First-principles data

Q: What does r²SCAN give for W2Ta2Ge3Si5 (space group Pm, No. 6) (+3.6% [001] uniaxial strain)?
A: The near-Fermi-level density of states (DOS, window half-width ≈ 0.4 eV) is 0.253 states/eV per atom, the energy relative to the unstrained structure is 22.31 meV atom⁻¹ and the applied uniaxial stress (σ > 0 for tension) is 13.12 GPa.

Task: estimate the RPBE result for Mg2CdHgTe4 (space group Cm) (+0.75% biaxial strain in the (001) plane).
Answer: volume 37 Å^3/atom

Task: estimate the PBEsol result for ZrO2 (space group P42/nmc) (+1% uniaxial strain along [001]).
Answer: average transverse strain -0.106 %

Q: What does PBE give for La2AlLuO6 (space group Pm) (+1.6% biaxial strain in the (001) plane, other dimensions held) (remark: doubtful)?
A: The hole conductivity effective mass (directional harmonic mean) is 3.073 m₀ and the energy relative to the unstrained structure is 6.309 meV atom⁻¹.